| Formula | Space group | Case | Method | Remark | Result |
|---|---|---|---|---|---|
| Ba5Bi2O2 | P4/mmm | As substituting for Bi (12-fold site), 1 in 8 | rev-vdW-DF2 | doubtful: it includes the strain energy of another functional's geometry | substitution energy E_sub 0.19 eV |
| (100)-oriented Cd₄HgSeTe₄ surface | Imm2, #44 | 9.1 Å thick layer | HSE06 | - | CBM depth below vacuum 3.84 eV |
| Y₃BiO₆ | R3̄, #148 | substitutional lanthanum on the yttrium site (La_Y), on 1 of 12 sublattice sites | rVV10 | doubtful: it includes the strain energy of another functional's geometry | substitution energy E_sub 0.40 eV |
| (112̄0)-oriented ScTlGeCl₆ surface | P312, #149 | 10.0 Å thick layer | HSEsol | - | VBM depth below vacuum 7.31 eV |
| RhAuCuZn | F-43m | (110) surface, 10.6 Å film | PBEsol | - | calculated band gap Eg 0.00 eV |
| AlB₂PAs₂ | Imm2, #44 | neutral arsenic-site vacancy (V_As), 30 atoms per supercell, pure elements as reference | PET-OMat-S+D3(BJ) (machine-learned potential) | - | defect formation enthalpy ΔHf 4.43 eV |
| V₂CoRu | P4/mmm, #123 | - | LDA (VWN) | - | calculated band gap Eg 0.00 eV |
| KAg2SbSe4 | I-42m | (100) surface, 17.5 Å film | HSE06 | - | VBM depth below vacuum 5.48 eV |
| (110)-oriented TiTa₂Te₄ surface | C2/m, #12 | 10.4 Å thick layer | PBEsol | - | surface energy 0.82 J/m^2 |
| Ta₂CrS₅Se | Cm, #8 | substitutional phosphorus on the selenium site (P_Se), on 1 of 4 sublattice sites | r2SCAN+D3(BJ) | - | a 5.721 Å; unit-cell parameter b 9.894 Å; lattice parameter c 6.416 Å; ⟨d⟩ from the doped site to its 3 NNs 2.448 Å; per-atom volume change ΔV/V0 -0.540 % |
| AgGaGeSe₄ | I4̄, #82 | neutral gallium-site vacancy (V_Ga), 56-atom supercell | r2SCAN+D3(BJ) | - | total spin moment per cell 1 Bohr magnetons; maximum atom-resolved spin moment 0.266 Bohr magnetons |
| Hg₂Zn₅Se₇ | Imm2, #44 | substitutional copper on the mercury site (Cu_Hg), on 1 of 4 sublattice sites | r2SCAN | - | substitution energy E_sub 0.48 eV |
| La6Bi2AsTe3 | P-1 | neutral Te vacancy (site 2 of 2), 36-atom cell, from the pure elements | r2SCAN | - | defect formation enthalpy ΔHf 4.53 eV |
| (001)-oriented ScIrO₄ surface | P2₁/c, #14 | 10.6 Å thick layer | HSE06 | doubtful | calculated lowest direct bandgap 0.276 eV |
| MnFe₂Co₃Ni₆ | P2/m, #10 | - | HSE06 | - | density of states within about 0.4 eV of the Fermi energy 0.259 states/eV per atom; spin polarisation of the electronic states near the Fermi level -19.48 %; maximum atom-resolved spin moment 3.701 Bohr magnetons |
| PtV₂S₆ | - | substitutional tin on the vanadium site (Sn_V) in a sheet, on 1 of 6 sublattice sites | HSE06 | doubtful | work function Φ 6.14 eV |